Q: What does r2SCAN give for a (001)-oriented surface of barium ruthenium phosphide BaRu2P2 [I4/mmm, No. 139] (half a plane of Ba termination above P)?
A: The outer atoms move out from slab middle (Ba) is -0.35 Å.

Q: What does r2SCAN with HSE06 band edges give for an In antisite on the Bi site (In_{Bi}) in bismuth indium oxide BiInO3 [Pna2_1, No. 33] (under the most favorable growth conditions for the defect) (remark: further charges may be stable)?
A: The formation energy with Fermi level at valence band top (charge 0) is 0.84 eV, the formation energy with Fermi level at valence band top (charge -1) is 4.17 eV and the formation energy with Fermi level at valence band top (charge -2) is 7.15 eV.

Q: What does PBE0 give for a K interstitial neighboring S incorporated on the O sublattice (K_{i}–S_{O}) in alpha-quartz SiO2 (remark: S_O–K_i(+2) is lower with its parts further apart; S_O–K_i(+1) is lower with its parts further apart)?
A: The transition level above valence band (+2/+1) is 0.94 eV.

Q: What does HSE06 give for a N vacancy neighboring B incorporated on the Si sublattice (V_{N}–B_{Si}) in beta-Si3N4 (remark: B_Si–v_N(-4) can rearrange into a lower defect; the host may rearrange around B_Si–v_N(-4); B_Si–v_N(-4) may not be converged)?
A: The binding energy (positive if they attract) (B_Si(-1) + v_N(-3) → B_Si–v_N(-4)) is -1.71 eV.

Task: estimate the r2SCAN with HSE06 band edges result for Zr incorporated on the La sublattice (Zr_{La}) in lanthanum zinc aluminum sulfide La3ZnAlS7 [P6_3, No. 173] (remark: further charges may be stable).
Answer: zero phonon line (hole capture at charge 0) 2.30 eV, relaxation energy (hole capture at charge 0) 0.39 eV, mean phonon energy (hole capture at charge 0) 32 meV, lower bound on the Huang Rhys factor (hole capture at charge 0) 12.2, classical barrier to nonradiative capture (hole capture at charge 0) 2.31 eV and emission peak if radiative (hole capture at charge 0) 1.90 eV

Task: estimate the r2SCAN+rVV10 with HSE06 band edges result for a Se antisite on the Cd site (Se_{Cd}) in Cd4Te3Se [Pmm2, No. 25] (1a site (0, 0, 0), most favorable growth conditions for the defect) (remark: further charges may be stable).
Answer: formation energy with Fermi level at valence band top (charge +2) 1.44 eV, formation energy with Fermi level at valence band top (charge +1) 1.44 eV, formation energy with Fermi level at valence band top (charge 0) 1.70 eV, formation energy with Fermi level at valence band top (charge -1) 3.02 eV and formation energy with Fermi level at valence band top (charge -2) 4.18 eV

Q: What does HSE06 give for a statistically disordered mixed crystal of Cu2Si0.75Ge0.25Se3 [Cc, No. 9]?
A: The computed band gap is 1.03 eV.

Q: What does HSE06 give for the (310) surface of HgCd2SeS2 [Cmc21] (ending in HgCd2SeS2 over HgCd2SeS2, from the bulk band edges)?
A: The electron affinity is 5.00 eV.

Q: What does r2SCAN give for a random alloy of Ba1.5Sr0.5CuO3 [Immm]?
A: The mixing energy is 12.3 meV/atom, the interaction parameter is 0.196 eV per shared site, the net spin moment is 0.00 μB/atom, the density is 6.10 g/cm³ and the volume above Vegard's law is 0.2 %.

Task: estimate the r2SCAN with HSE06 band edges result for P incorporated on the Si sublattice (P_{Si}) in CdAg2SiSe2S2 [C2, No. 5] (under the most favorable growth conditions for the defect) (remark: further charges may be stable).
Answer: formation energy with Fermi level in mid gap 0.65 eV

Q: What does r2SCAN with HSE06 band edges give for Cl incorporated on the O sublattice (Cl_{O}) in triclinic Mo2Ag2O7 (2i site at (0.17, 0.05, 0.67), in equilibrium with the host's decomposition products)?
A: The formation energy with Fermi level in mid gap is 1.48 eV.

Task: estimate the r2SCAN+rVV10 with HSE06 band edges result for vanadium incorporated on the Cd sublattice in Cd2TeSe [I-42d, No. 122].
Answer: unpaired electrons (charge +1) 2 and unpaired electrons (charge 0) 3